| Crystal | Space group | System | Theory | Result |
|---|---|---|---|---|
| SrCaCo2O4 | I4/mmm | under biaxial strain of +1.5% in the (110) plane | MACE-MPA-0 (machine-learned potential) | energy relative to the unstrained cell 2.233 meV/atom; mean in-plane stress, positive in tension 1.739 GPa |
| Ag2Li2Ta3NbO12 | R3 | under biaxial strain of -0.8% in the (0001) plane | GGA-PBEsol | energy relative to the unstrained cell 1.214 meV/atom; mean in-plane stress, positive in tension -1.839 GPa |
| InAgTe2 | P-421m | under biaxial strain of +1.5% in the (100) plane | MACE-MPA-0 (machine-learned potential) | energy relative to the unstrained cell 1.707 meV/atom; mean in-plane stress, positive in tension 0.603 GPa |
| Hg3Zn5S8 | P3m1 | under biaxial strain of +3% in the (0001) plane | GGA-PBE | energy relative to the unstrained cell 12.36 meV/atom; mean in-plane stress, positive in tension 2.965 GPa |
| HfZrMo2N4 | Pmm2 | under biaxial strain of +1% in the (001) plane | SevenNet-0 (machine-learned potential) | energy relative to the unstrained cell 2.656 meV/atom; mean in-plane stress, positive in tension 3.841 GPa |
| WMoS4 | P-6m2 | under biaxial strain of -2% in the (0001) plane | PET-OMat-S+D3(BJ) (machine-learned potential) | energy relative to the unstrained cell 12.30 meV/atom; mean in-plane stress, positive in tension -5.750 GPa |
| trilayer nickelate La4Ni3O8 | - | under biaxial strain of +2% in the (100) plane | GGA-PBE | energy relative to the unstrained cell 7.586 meV/atom; mean in-plane stress, positive in tension 4.356 GPa |
| Cs2ZnSeSO6 | R-3m | +1% biaxial strain parallel to (0001), zero out-of-plane strain | MACE-MPA-0 (machine-learned potential) | energy relative to the unstrained cell 1.482 meV/atom; mean in-plane stress, positive in tension 1.269 GPa |
| cubic AgTaO3 | - | under biaxial strain of -1% in the (001) plane | CHGNet 0.3.0 (machine-learned potential) | energy relative to the unstrained cell 3.309 meV/atom; mean in-plane stress, positive in tension -4.265 GPa |
| GaAs | - | ε_[111] = +1%, uniaxial | GFN1-xTB (tight binding) | energy relative to the unstrained cell 0.671 meV/atom; uniaxial stress, positive in tension 0.898 GPa |
| KSrCO3F | P-6m2 | +1.5% uniaxial deformation along [0001], cell otherwise fixed | GGA-PBEsol | energy relative to the unstrained cell 0.848 meV/atom; uniaxial stress, positive in tension 1.476 GPa |
| cubic NaTaO3 | Pm-3m | ε_[001] = +1.5%, uniaxial | SevenNet-0+D3(BJ) (machine-learned potential) | energy relative to the unstrained cell 3.443 meV/atom; uniaxial stress, positive in tension 5.794 GPa |
| HfZrO4 | P-4m2 | under biaxial strain of +1.5% in the (001) plane | GGA-PBEsol | energy relative to the unstrained cell 8.484 meV/atom; mean in-plane stress, positive in tension 8.395 GPa |
| Ti3P-type Ta3Si | - | ε_[001] = -1.6%, uniaxial | PET-OMAD-S (machine-learned potential) | energy relative to the unstrained cell 2.762 meV/atom; uniaxial stress, positive in tension -3.466 GPa |
| Ti2CN | P-3m1 | ε_[0001] = +1.5%, uniaxial | MACE-MPA-0 (machine-learned potential) | energy relative to the unstrained cell 3.312 meV/atom; uniaxial stress, positive in tension 7.157 GPa |
| Cd2Mn2SeTe3 | Cm | +4.5% biaxial strain in the (001) plane, other dimensions held | SevenNet-0+D3(BJ) (machine-learned potential) | energy relative to the unstrained cell 32.60 meV/atom; mean in-plane stress, positive in tension 3.432 GPa |